Simulation summary

compound	space group	system	functional	remark	result
PbO (lead oxide)	I4/m	lithium dopant on a lead site (Li(Pb)), 1 out of 12	r²SCAN	doubtful: it includes the strain energy of another functional's geometry	ΔE_sub -0.16 eV
Sr6GeO8	Fm-3m	-	DFT-LDA	doubtful: it includes the strain energy of another functional's geometry	ΔEf -2.89 eV per atom
Ag2PbMnCl6	R-3	-	PBEsol+DMFT	-	highest long-lived on-site d-electron moment in the paramagnetic (PM) phase 4.871 μB; highest instantaneous on-site magnetic moment of the d electrons 4.884 μB
BiSb2GaSe6	Cm	-	rVV10	without LO-TO splitting	highest Γ-point phonon frequency 202 cm^-1
LiCu3MnS4 (lithium copper manganese sulfide)	P-43m	-	OFR2	-	electronic DOS in a window of about ±0.4 eV centered on the Fermi energy 0.438 states/eV per atom; DOS spin polarization near EF 93.59 %; highest spin magnetic moment among all atomic sites 2.988 μB
LaZrNi2Ge2 (lanthanum zirconium nickel germanide)	P-3m1	(11-20) surface, film 6.3 angstroms in thickness	r²SCAN	-	mean nearest-neighbor separation 2.549 Å; distance between the top and bottom atomic planes of the slab 4.388 Å; min. internuclear distance 2.405 Å
ordered Ge0.0625Si0.9375	Pmm2	neutral silicon vacancy (V(Si)) (site 10 of 11), supercell of 32 atoms, under germanium-rich conditions	HSE	doubtful: it includes the strain energy of another functional's geometry	formation energy E_f 4.19 eV
NaBaAgSnSe4	I-4	lead dopant on a sodium site (Pb(Na)), 1 out of 4	r²SCAN	-	lattice parameter along the a axis 7.507 Å; c-axis lattice parameter 8.370 Å; average nearest-neighbor distance at the 4-coordinate dopant site 2.966 Å; relative change in volume per atom 0.853 %
W-Ru-Cu-Al compound WRuCu2Al6	Amm2	-	PET-OMAD-S (machine-learned potential)	-	ΔEf -0.21 eV per atom
BaMg2P2 (barium magnesium phosphide)	I4/mmm	selenium dopant on a phosphorus site (Se(P)), 1 out of 18	r²SCAN	-	lattice parameter along the a axis 4.242 Å; c-axis lattice parameter 13.44 Å; average nearest-neighbor distance at the 4-coordinate dopant site 2.680 Å; relative change in volume per atom 0.194 %
CaAuAs (calcium gold arsenide)	P-6m2	(11-20) surface, film 19.5 angstroms in thickness	HSE12s	doubtful: it includes the strain energy of another functional's geometry	surface energy γ 0.81 J/m^2
Cu3SbSe4	I-42m	bismuth dopant on an antimony site (Bi(Sb)), 1 out of 4	PET-MAD-S 1.6 (machine-learned potential)	-	ΔE_sub 0.10 eV